First-principles data

Calculations on the conversion of adsorbed N<sub>2</sub>H<sub>4</sub> to 2 NH<sub>2</sub> adsorbates on acac/Ir(111) at a surface ligand density of 1.9 nm⁻² (1.61 nm² cell, acac: acetylacetonate) with rev-vdW-DF2 (remark: this method missed its lab check on clean surfaces' barriers; any barrier to entering the layer is left out) yield a saddle-point energy with respect to the gaseous reactant of -1.41 eV.

Calculations on the reaction Ru(cymene)(chd)* → Ru(cymene)* + chd* on Ru(0001) precovered with 10.1 H per nm² (1.59 nm² cell, chd: 1,3-cyclohexadiene, cymene: p-cymene) with optB88-vdW//rev-vdW-DF2 (remark: the same calculation in rev-vdW-DF2 missed its lab check on clean surfaces' barriers; the layer rearranges into a higher form than its reference, and a lower one may exist; the search may have missed a lower arrangement of the layer; the path may rise further; any barrier to entering the layer is left out; only an estimate, as no saddle converged) yield a saddle-point energy with respect to the gaseous reactant of -0.15 eV.

Calculations on O<sub>2</sub>* dissociation to 2 O* on Rh(211) pre-covered with 5.6 Cl atoms/nm² (A = 1.07 nm²) with RPBE//rev-vdW-DF2 (remark: any barrier to entering the layer is left out; the saddle is mainly another motion than the bond's breaking) yield a saddle-point energy with respect to the gaseous reactant of 0.16 eV.

With rev-vdW-DF2, we obtain for the reaction HCHO* → HCO* + H* on Mo(110) precovered with 6.2 I per nm² (1.12 nm² cell) (remark: this method missed its lab check on clean surfaces' barriers; any barrier to entering the layer is left out) a saddle-point energy with respect to the gaseous reactant of -1.05 eV.